First-principles data

| compound | system | theory | remark | electron energy at the peak of the ionization cross section [eV] |
|---|---|---|---|---|
| gaseous SiCl3(hmds) | name: (bis(trimethylsilyl)amino)trichlorosilane | binary-encounter-Bethe (BEB) theory on Hartree-Fock orbitals with an ωB97M-V threshold | not checked against measurements | 73 |
| gaseous PbF | name: lead monofluoride | binary-encounter-Bethe (BEB) theory on G0W0 levels//ωB97X-D3(BJ) | not checked against measurements; too low, as an outer core shell is left out | 65 |
| gaseous AlH2(SiH3) | name: dihydrido(silyl)aluminium | binary-encounter-Bethe (BEB) theory on G0W0 levels//ωB97X-D3(BJ) | not checked against measurements | 54 |
| gaseous BuPO3H2 | name: butylphosphonic acid | binary-encounter-Bethe (BEB) theory on G0W0 levels//ωB97X-D3(BJ) | not checked against measurements | 82 |
| gaseous SbH2(OtBu) | name: (tert-butoxo)dihydridoantimony | binary-encounter-Bethe (BEB) theory on Hartree-Fock orbitals with an ωB97M-V threshold | not checked against measurements | 73 |
| gaseous GeH(GeH3) | name: (germyl)hydridogermanium | binary-encounter-Bethe (BEB) theory on G0W0 levels//ωB97X-D3(BJ) | not checked against measurements | 52 |
| gaseous CdS | name: cadmium monosulfide | binary-encounter-Bethe (BEB) theory on G0W0 levels//ωB97X-D3(BJ) | not checked against measurements | 58 |
| gaseous GeEt2 | name: diethylgermanium | binary-encounter-Bethe (BEB) theory on G0W0 levels//ωB97X-D3(BJ) | not checked against measurements | 66 |
| gaseous AlCl2(dmp) | name: dichloro(3-dimethylaminopropyl)aluminium | binary-encounter-Bethe (BEB) theory on G0W0 levels//ωB97X-D3(BJ) | not checked against measurements | 70 |
| gaseous AlMe2(CH2Ph) | name: (benzyl)dimethylaluminium | binary-encounter-Bethe (BEB) theory on G0W0 levels//ωB97X-D3(BJ) | not checked against measurements | 68 |
| gaseous BMe2(OiPr) | name: isopropoxydimethylborane | binary-encounter-Bethe (BEB) theory on G0W0 levels//ωB97X-D3(BJ) | not checked against measurements | 76 |
| gaseous InMe2(nBu) | name: butyldimethylindium | binary-encounter-Bethe (BEB) theory on G0W0 levels//ωB97X-D3(BJ) | not checked against measurements | 72 |
| gaseous CH2FI | name: fluoroiodomethane | binary-encounter-Bethe (BEB) theory on G0W0 levels//ωB97X-D3(BJ) | not checked against measurements | 70 |
| gaseous In(acac)3 | name: tris(acetylacetonato)indium | binary-encounter-Bethe (BEB) theory on G0W0 levels//ωB97X-D3(BJ) | not checked against measurements | 80 |
| gaseous SbCl2(NEtMe) | name: dichloro(ethylmethylamido)antimony | binary-encounter-Bethe (BEB) theory on Hartree-Fock orbitals with an ωB97M-V threshold | not checked against measurements | 71 |
| gaseous Zn(CH2tBu)Cl | name: chloro(neopentyl)zinc | binary-encounter-Bethe (BEB) theory on G0W0 levels//ωB97X-D3(BJ) | not checked against measurements | 76 |
| gaseous InH3(AsH3) | name: (arsine)trihydridoindium | binary-encounter-Bethe (BEB) theory on G0W0 levels//ωB97X-D3(BJ) | not checked against measurements | 64 |
| gaseous ZnMe(SH) | name: methyl(sulfanyl)zinc | binary-encounter-Bethe (BEB) theory on G0W0 levels//ωB97X-D3(BJ) | not checked against measurements | 72 |
| gaseous SiCl3(NSi2H6) | name: trichloro(disilylamino)silane | binary-encounter-Bethe (BEB) theory on G0W0 levels//ωB97X-D3(BJ) | not checked against measurements | 68 |
| gaseous SiH(SH) | name: hydrido(sulfanyl)silicon | binary-encounter-Bethe (BEB) theory on G0W0 levels//ωB97X-D3(BJ) | not checked against measurements | 56 |